Calculated properties

Calculations on the reaction Ru(hfac)* + O* → Ru(CF3C(O)CC(CF3)O)* + OH* on Ru(0001) (hfac: hexafluoroacetylacetonate) with harmonic transition-state theory on r²SCAN+rVV10//rev-vdW-DF2 (remark: the same calculation in rev-vdW-DF2 missed its lab check on barriers; the barrier may be far too high, as the path may not begin at the reactant's lowest pose) yield a log10 of the forward rate constant in s⁻¹ (200 °C, per site at unit coverages) of -3.7, a log10 of the forward rate constant in s⁻¹ (300 °C, per site at unit coverages) of -0.7, a log10 of the forward rate constant in s⁻¹ (400 °C, per site at unit coverages) of 1.4 and a log10 of the backward rate constant in s⁻¹ (300 °C, per site at unit coverages) of 3.7.
Calculations on the CH2C(O)CHC(CH)O + O → CH2C(O)CHC(C)O + OH reaction with all species adsorbed on Co(0001) with harmonic transition-state theory on rev-vdW-DF2 (remark: this method missed its lab check on barriers) yield a log10 of the forward rate constant in s⁻¹ (200 °C, per site at unit coverages) of -1.2, a log10 of the forward rate constant in s⁻¹ (300 °C, per site at unit coverages) of 1.3, a log10 of the forward rate constant in s⁻¹ (400 °C, per site at unit coverages) of 3.1 and a log10 of the backward rate constant in s⁻¹ (300 °C, per site at unit coverages) of 4.5.